Simulation summary

According to r²SCAN, a (101)-oriented Ruddlesden-Popper Sr₂MoO₄ surface (top layer a half layer of O, then Sr) has a shift of the outer O atoms toward the vacuum, relative to the slab midplane of -0.25 Å.
At the r²SCAN+rVV10 level, the (110) surface of C8H14N2O9Sr in C2/c (ending in half a plane of O over HN) shows a shift of the outer O atoms toward the vacuum, relative to the slab midplane of 0.39 Å.